Computed values

Task: estimate the r2SCAN result for tetragonal spinel lithium zinc niobate.
Answer: average volume of lithium atoms by Bader partitioning 3.0 Å3, average volume of zinc atoms by Bader partitioning 10.6 Å3, average volume of niobium atoms by Bader partitioning 9.0 Å3 and average volume of oxygen atoms by Bader partitioning 13.6 Å3

Q: What does r2SCAN+U give for CoWO3F2 [Cmcm]?
A: The average volume of cobalt atoms by Bader partitioning is 9.8 Å3, the average volume of tungsten atoms by Bader partitioning is 9.0 Å3, the average volume of oxygen atoms by Bader partitioning is 14.9 Å3 and the average volume of fluorine atoms by Bader partitioning is 12.7 Å3.

Task: estimate the r2SCAN+SOC result for Ca2MgSbAs [Cmc21].
Answer: electronic band gap at the r2SCAN+SOC level 1.27 eV

Q: What does r2SCAN shifted to the HSE06 gap give for Sr3SeO6 [P21/c]?
A: The threshold energy for direct absorption of 1 per micrometer is 5.14 eV, the calculated offset of the absorption onset above the band gap is 0.39 eV, the threshold energy for direct absorption of 10 per micrometer is 5.88 eV, the direct absorption coefficient at 589 nm is 0.00 per μm and the ideal PCE at 0.5 μm absorber thickness (direct transitions only) is 0.0 %.

Q: What does r2SCAN give for V4Rh3Pt2 [C2/m]?
A: The d(log moment)/d(log volume) is 4.14 and the bulk modulus (K) is 224 GPa.

Task: estimate the r2SCAN result for VRh4Pt2 [C2/m].
Answer: cell volume per atom 14.0 Å^3/atom

Q: What does r2SCAN shifted to the HSE06 gap give for Li2LaPrO2Te2 [P4mm] (remark: 4f levels left out)?
A: The threshold energy for direct absorption of 1 per micrometer is 3.50 eV, the calculated offset of the absorption onset above the band gap is 0.74 eV, the threshold energy for direct absorption of 10 per micrometer is 3.95 eV, the direct absorption coefficient at 589 nm is 0.00 per μm and the ideal PCE at 0.5 μm absorber thickness (direct transitions only) is 1.1 %.

Q: What does r2SCAN give for C14H13N2O6V [P-1]?
A: The r²SCAN energy gap without spin-orbit interaction is 1.32 eV.

Task: estimate the r2SCAN+U result for Ba6Mn5O16 [Cmce].
Answer: 5p-projected electron count per Ba site in the occupied bands 5.9, Ba 5p-band center vs. VBM (occupied states) -10.67 eV, 3d-projected electron count per Mn site in the occupied bands 4.8, Mn 3d-band center vs. VBM (occupied states) -3.66 eV, 2p-projected electron count per O site in the occupied bands 5.1 and O 2p-band center vs. VBM (occupied states) -2.19 eV

Q: What does r2SCAN+rVV10 give for La6SnP4 [Cmcm]?
A: The cell volume per atom is 30.1 Å^3/atom.

Task: estimate the r2SCAN result for Cu2PdTe2Se [C2/m].
Answer: DOS at EF with SOC 0.30 per eV per atom

Task: estimate the r2SCAN+U result for Cu3Mn2F12·12H2O [P-1].
Answer: me* at 7° from [1−10] 45 m0

Q: What does r2SCAN+rVV10 give for PmTmCl3 [C2/m]?
A: The formation energy is -2.22 eV atom⁻¹.

Task: estimate the r2SCAN result for SrLaPt2In4 [Amm2].
Answer: average Bader charge of Sr 1.36 e, average Bader charge of La 1.50 e, average Bader charge of Pt -1.55 e and average Bader charge of In 0.06 e

Task: estimate the r2SCAN result for Zr6RhIn [R-3].
Answer: 5p-projected electron count per In site in the occupied bands 2.5 and centroid of the occupied In 5p PDOS (EF = 0) -2.29 eV

Task: estimate the r2SCAN result for Y6C2O3N [C2/m].
Answer: abs. cross section per particle volume (small sphere in water, 400–700 nm) 13 μm²/μm³ and abs. cross section per particle volume (small sphere in water, 700–1350 nm) 20 μm²/μm³

Q: What does r2SCAN give for Ca2PdGe3 [P6/mmm]?
A: The abs. cross section per particle volume (small sphere in water, 400–700 nm) is 11 μm²/μm³ and the abs. cross section per particle volume (small sphere in water, 700–1350 nm) is 10 μm²/μm³.

Task: estimate the r2SCAN result for Ca4TlPbN2 [Amm2].
Answer: average volume of calcium atoms by Bader partitioning 14.4 Å3, average volume of thallium atoms by Bader partitioning 37.3 Å3, average volume of lead atoms by Bader partitioning 40.6 Å3 and average volume of nitrogen atoms by Bader partitioning 20.9 Å3

Task: estimate the r2SCAN+rVV10 result for PaICl [C2/m].
Answer: absolute value of the nuclear quadrupole coupling constant of chlorine 1.61 MHz and frequency of the uppermost Cl NQR line 0.819 MHz

Task: estimate the r2SCAN+rVV10 result for CaSnAs [P4/nmm].
Answer: interband part of Im ε(ω) at a photon energy of 0.5 eV 2.8, interband part of Im ε(ω) at a photon energy of 0.75 eV 2.8, interband part of Im ε(ω) at a photon energy of 1 eV 5.3, interband part of Im ε(ω) at a photon energy of 1.25 eV 12, interband part of Im ε(ω) at a photon energy of 1.5 eV 6.4 and interband part of Im ε(ω) at a photon energy of 2 eV 9.4

Task: estimate the r2SCAN result for Sc3CSe2 [C2/m].
Answer: stiffness coefficient c11 210 GPa, stiffness coefficient c12 52.2 GPa, stiffness coefficient c13 58.5 GPa, stiffness coefficient c22 212 GPa, stiffness coefficient c23 57.5 GPa and stiffness coefficient c33 198 GPa

Task: estimate the r2SCAN result for the 99Ru Mössbauer spectrum of Ru2ZrGa [P4/mmm].
Answer: δIS (Ru, rel. to Ru metal) -0.37 mm/s, Mössbauer quadrupole coupling of ruthenium -0.37 mm/s, principal component of the electric field gradient at the ruthenium site -4.75 ×10²¹ V/m² and Ru quadrupolar asymmetry parameter ηQ 0.00

Q: What does HSE06 give for AgPbUS4 [Imma]?
A: The calculated minimum direct band gap is 1.20 eV.

Q: What does r2SCAN+rVV10 give for C11H17NO [C2]?
A: The average Bader charge of C is 0.11 e, the average Bader charge of H is 0.06 e, the average Bader charge of O is -1.20 e and the average Bader charge of N is -1.09 e.